Calculated properties

Formula & Symmetry & Case & Theory & Mean electron effective mass [electron masses] & measured \\
\hline
3C-silicon carbide & - & - & PBE & 0.29 & electron mass = 0.31 m_e (zincblende) \\
ordered AlAs$_{0.5}$Sb$_{0.5}$ & R3m & - & PBEsol & 0.10 & - \\
ZrPtS$_{4}$ & C2/m & - & SCAN & 0.41 & - \\
GaAlNP & Pmc21 & - & LDA & 0.20 & - \\
CuAsCl$_{4}$ & C2/m & - & PBE+D3(BJ) & 0.70 & - \\
hafnium silicate & Cmmm & - & WC & 0.51 & - \\
BaSrTi2O6 & Pm & -3% uniaxial strain along [100] & revTPSS & 0.62 & - \\
alpha-alumina & R$\bar{3}$c & biaxial ε$_{∥}$ = -2.4%, (0001) plane & optB88-vdW & 0.39 & - \\
silica & Cc & at 6 GPa & RPBE & 0.77 & SiO2 (amorphous): electron mass = 0.5 m_e (film, tunnelling effective mass, thermally grown thin oxide, Fowler-Nordheim tunnelling) \\
HgCd$_{4}$S$_{4}$Se & I$\bar{4}$m2 & - & PBE & 0.09 & - \\
Li$_{2}$NbBiO$_{6}$ & R3 & - & PBE & 0.67 & - \\
KSrCO$_{3}$F & P$\bar{6}$m2 & +4.5% [0001] uniaxial strain & PBE+D3(BJ)-ATM & 0.62 & - \\
BaSrHfTiO$_{6}$ & Pmmm & - & PBEsol & 0.61 & - \\
BaTiO2S & P4/mmm & - & r2SCAN & 0.43 & - \\
KBi2TaO6 & P4mm & - & r2SCAN & 0.39 & - \\
LaTiNO$_{2}$ & Pmma & - & PBEsol & 0.44 & - \\